1. AlGaInSb$_3$ [Cm, no. 8]: DFT-PBEsol (remark: doubtful: the gap is so narrow that the bands may be inverted) electron effective mass 0.02 m0